{"formula": "gas-phase reaction ZrF4 → ZrF3 + F", "xc": "a collision-limit estimate on ωB97M(2)//PBE0-D3(BJ) with Lindemann falloff", "remark": "not checked against measurements", "log10 of the upper limit to the rate constant in s⁻¹ at 300 °C in 100 Pa of N2": -41.6}
{"formula": "the gas-phase reaction WOCl2 → WCl2 + O", "xc": "a collision-limit estimate on CCSD(T)//PBE0-D3(BJ) with Lindemann falloff", "remark": "not checked against measurements; a ground state's spin is unsure", "log10 of the upper limit to the rate constant in s⁻¹ at 300 °C in 100 Pa of N2": -52.5}
{"formula": "gas-phase reaction CH3CCN(CH3)CH3 → CH3CCNCH3 + CH3", "xc": "a collision-limit estimate on CCSD(T)//PBE0-D3(BJ) with Lindemann falloff", "remark": "not checked against measurements", "log10 of the upper limit to the rate constant in s⁻¹ at 300 °C in 100 Pa of N2": -5.9}
{"formula": "the gas-phase reaction Al(CH3CH(CH2)CH3)2F → Al(CH3CH(CH2)CH3)(CH3CHCH2)F + CH3", "xc": "a collision-limit estimate on ωB97M(2)//PBE0-D3(BJ) with Lindemann falloff", "remark": "not checked against measurements", "log10 of the upper limit to the rate constant in s⁻¹ at 300 °C in 100 Pa of N2": -11.5}
{"formula": "gas-phase reaction Pt(CH3)3Cp → Pt(CH3)2Cp + CH3", "xc": "a collision-limit estimate on PBE0-D3(BJ) with Lindemann falloff", "remark": "not checked against measurements", "log10 of the upper limit to the rate constant in s⁻¹ at 300 °C in 100 Pa of N2": -0.8}
{"formula": "gas-phase reaction Mo(CH2CHCH2)Cp(CO)2 → Mo(CH2CHCH2)Cp(CO) + CO", "xc": "a collision-limit estimate on ωB97M-V//PBE0-D3(BJ) with Lindemann falloff", "remark": "not checked against measurements; a ground state's spin is unsure", "log10 of the upper limit to the rate constant in s⁻¹ at 300 °C in 100 Pa of N2": 1.5}
{"formula": "the gas-phase reaction AlCl3 → AlCl2 + Cl", "xc": "a collision-limit estimate on ωB97M(2)//PBE0-D3(BJ) with Lindemann falloff", "remark": "not checked against measurements", "log10 of the upper limit to the rate constant in s⁻¹ at 300 °C in 100 Pa of N2": -29.6}
{"formula": "the gas-phase reaction NH2CH2CH2NH2 → CH2CH2NH2 + NH2", "xc": "a collision-limit estimate on CCSD(T)//PBE0-D3(BJ) with Lindemann falloff", "remark": "not checked against measurements", "log10 of the upper limit to the rate constant in s⁻¹ at 300 °C in 100 Pa of N2": -13.4}
{"formula": "gas-phase reaction Al(N(CH3)2)2(acac) → Al(N(CH3)2)(CH3N)(acac) + CH3", "case": "acac: acetylacetonate", "xc": "a collision-limit estimate on r2SCAN-D4//PBE0-D3(BJ) with Lindemann falloff", "remark": "not checked against measurements", "log10 of the upper limit to the rate constant in s⁻¹ at 300 °C in 100 Pa of N2": -9.8}
{"formula": "gas-phase reaction CH3CH2I → C2H5 + I", "xc": "a collision-limit estimate on r2SCAN-D4//PBE0-D3(BJ) with Lindemann falloff", "remark": "not checked against measurements", "log10 of the upper limit to the rate constant in s⁻¹ at 300 °C in 100 Pa of N2": -4.4}
{"formula": "gas-phase reaction RhCp(CO)2 → RhCp(CO) + CO", "xc": "a collision-limit estimate on CCSD(T)//PBE0-D3(BJ) with Lindemann falloff", "remark": "not checked against measurements; a ground state's spin is unsure", "log10 of the upper limit to the rate constant in s⁻¹ at 300 °C in 100 Pa of N2": -2.6}
{"formula": "gas-phase reaction Al(CH3CH(CH2)CH3)2(Me-amd) → Al(CH3CH(CH2)CH3)(Me-amd) + CH3CH(CH2)CH3", "case": "Me-amd: N,N'-dimethylacetamidinate", "xc": "a collision-limit estimate on PBE0-D3(BJ) with Lindemann falloff", "remark": "not checked against measurements", "log10 of the upper limit to the rate constant in s⁻¹ at 300 °C in 100 Pa of N2": -8.7}
{"formula": "the gas-phase reaction Ti(CH3)Cl3 → Ti(CH3)Cl2 + Cl", "xc": "a collision-limit estimate on r2SCAN-D4//PBE0-D3(BJ) with Lindemann falloff", "remark": "not checked against measurements", "log10 of the upper limit to the rate constant in s⁻¹ at 300 °C in 100 Pa of N2": -22.3}
{"formula": "the gas-phase reaction CH3NCH2 → CH2NCH2 + H", "xc": "a collision-limit estimate on r2SCAN-D4//PBE0-D3(BJ) with Lindemann falloff", "remark": "not checked against measurements", "log10 of the upper limit to the rate constant in s⁻¹ at 300 °C in 100 Pa of N2": -14.6}
{"formula": "gas-phase reaction Al(Me-amd)I2 → Al(Me-amd)I + I", "case": "Me-amd: N,N'-dimethylacetamidinate", "xc": "a collision-limit estimate on ωB97M-V//PBE0-D3(BJ) with Lindemann falloff", "remark": "not checked against measurements", "log10 of the upper limit to the rate constant in s⁻¹ at 300 °C in 100 Pa of N2": -15.8}
{"formula": "gas-phase reaction AlBr → Al + Br", "xc": "a collision-limit estimate on ωB97M(2)//PBE0-D3(BJ) with Lindemann falloff", "remark": "not checked against measurements", "log10 of the upper limit to the rate constant in s⁻¹ at 300 °C in 100 Pa of N2": -33.1}